Calculated properties

Au<sub>2</sub>O(SeO<sub>3</sub>)<sub>2</sub> in Pba2 by r2SCAN+D4 -> shear modulus 17 GPa, Young's modulus 43 GPa
InGa35Se36 in P3m1 by HSE06+D3 -> calculated band gap with spin-orbit coupling 1.73 eV, density 5.24 g/cm³, energy above competing phases 2 meV/atom
Ca<sub>6</sub>GeO<sub>8</sub> in Fm-3m by DFT (r2SCAN) -> volume 13.8 Å³/atom
Ti<sub>2</sub>GeSi<sub>3</sub> in Pmmn, Ga at an interstitial site by DFT (r2SCAN) (remark: with one Si atom pushed out of its site) -> volume that one added Ga atom takes up 23.2 Å³
V<sub>2</sub>TeO<sub>6</sub> in P4<sub>2</sub>/mnm by hybrid DFT (HSE06) -> calculated band gap 2.90 eV
Mn<sub>6</sub>Fe<sub>7</sub> in P-1 by DFT (r2SCAN) -> bulk modulus 96 GPa
Ag<sub>2</sub>GeSe<sub>2</sub>S in Cmc2<sub>1</sub> by the study of doping limits (r2SCAN, against HSE06's band edges) -> p-type doping limit above the valence-band top -0.16 eV
Tb<sub>2</sub>Se<sub>3</sub> in Pnma by r2SCAN+rVV10 (remark: 4f moments left out) -> net magnetic moment 0.00 μB/atom
Y<sub>2</sub>GaTe in P6<sub>3</sub>/mmc by DFT (PBEsol) (remark: with most of the surface rearranged) -> mean surface energy of the equilibrium shape 0.53 J/m², share of the equilibrium shape on its main form of face 53 %, flatness of the equilibrium shape 1, elongation of the equilibrium shape 2.12, sphericity of the equilibrium shape 0.87, formation energy of a 5 nm particle -0.780 eV per atom
K<sub>2</sub>Zn<sub>3</sub>S<sub>4</sub> in Ibam by r2SCAN+rVV10 -> formation energy -1.15 eV/atom
Fe4Ni3 in I4/mmm by DFT (r2SCAN) -> shear modulus 61 GPa, Young's modulus 165 GPa
KPrSe<sub>2</sub> in R-3m by hybrid DFT (HSE06) (remark: 4f levels left out) -> calculated least direct gap 3.25 eV, calculated band gap with spin-orbit coupling 2.49 eV